Computed values

Compound  Space group  Case  Functional  Remark  Substitutional energy [eV]
IrWO$_{5}$  Amm2, orthorhombic  Nb replacing W (NbW), site fraction 1/4  revPBE  doubtful: it includes the strain energy of another functional's geometry  -2.04
LaB$_{4}$C$_{2}$  Amm2, orthorhombic  Zr replacing La (ZrLa), site fraction 1/4  MACE-MPA-0 (machine-learned potential)  -  2.95
TiNbN$_{2}$  Pmm2, orthorhombic  Ta replacing Nb (TaNb), site fraction 1/8  PBE  -  0.04
Ti3Se4  P63/m  S substituting for Se (4-fold site), 1 in 16  PBEsol  -  -0.44
Al$_{4}$P$_{3}$N  P$\bar{4}$3m, cubic  Ge replacing P (GeP), site fraction 1/12  PBEsol  doubtful: it includes the strain energy of another functional's geometry  2.09
2H-SnS2  P-3m1  Sb substituting for Sn, under -1.6% of biaxial strain in the (0001) plane, 1 in 18  r²SCAN+rVV10  -  1.33
ordered InP$_{0.25}$As$_{0.75}$  Pmm2, orthorhombic  S replacing As (SAs) (site 1 of 2), site fraction 1/12  PET-OMAD-S (machine-learned potential)  -  -0.60
Ag$_{6}$SnSb  Pmm2, orthorhombic  Zn replacing Sn (ZnSn), site fraction 1/4  PBE  -  0.07
Zr2Au  I4/mmm  Ag substituting for Au, 1 in 9  r2SCAN  doubtful: it includes the strain energy of another functional's geometry  1.03
SrH$_{4}$O$_{3}$  Pmc2$_{1}$, orthorhombic  Ba replacing Sr (BaSr), site fraction 1/4  MACE-MPA-0+D3(BJ) (machine-learned potential)  -  0.32
Mo4S5Te3  P3m1  V substituting for Mo (site 4 of 4), 1 in 16  r2SCAN  doubtful: it includes the strain energy of another functional's geometry  -0.01
In3As2Sb  P3m1  Si substituting for Sb, 1 in 4  PET-OMat-S (machine-learned potential)  -  0.91
rutile-type silica  -  P replacing O (PO), site fraction 1/16  PBE  doubtful: it includes the strain energy of another functional's geometry  9.02
InAlPAs  Pm, monoclinic  Ge replacing As (GeAs) (site 2 of 3), site fraction 1/6  PBEsol  doubtful: it includes the strain energy of another functional's geometry  1.53
SrCu2O2  Fddd  Lu substituting for Sr, 1 in 6  PBE  -  0.45
ordered Sc$_{0.5}$In$_{0.5}$N  R$\bar{3}$m, rhombohedral  Mg replacing In (MgIn), -2% (0001) biaxial strain ({111} of the parent cubic lattice), 1 out of 7 replaced  r²SCAN+rVV10  doubtful: it includes the strain energy of another functional's geometry  -1.16
GaAl$_{2}$Sb$_{3}$  P3m1, trigonal  Si replacing Sb (SiSb) (next to 1 Al and 3 Ga), site fraction 1/12  revTPSS  doubtful: it includes the strain energy of another functional's geometry  0.91
Sn3CuO4  P4mm  In substituting for Cu, 1 in 4  SevenNet-l3i5 (machine-learned potential)  doubtful: it includes the strain energy of another functional's geometry  -1.23
zinc-blende InP  F-43m  As substituting for P, 1 in 16  PBE  -  0.05
PtSeTe  P3m1, trigonal  S replacing Se (SSe), site fraction 1/9  PET-MAD-S 1.6 (machine-learned potential)  -  0.09
Te$_{6}$O$_{11}$Br$_{2}$  Cmcm, orthorhombic  Al replacing Te (AlTe) (3-fold site), site fraction 1/12  r²SCAN+rVV10  doubtful: it includes the strain energy of another functional's geometry  -2.47
ordered TaSi$_{0.5}$Ge$_{0.5}$  Imm2, orthorhombic  Ga replacing Si (GaSi), site fraction 1/8  PBE  -  0.32
rutile germanium dioxide  -  Bi replacing Ge (BiGe), site fraction 1/8  PBE  doubtful: it includes the strain energy of another functional's geometry  3.65
Al$_{3}$B$_{5}$N$_{8}$  Cm, monoclinic  S replacing N (SN) (site 4 of 6), site fraction 1/16  MACE-MPA-0+D3(BJ) (machine-learned potential)  -  4.81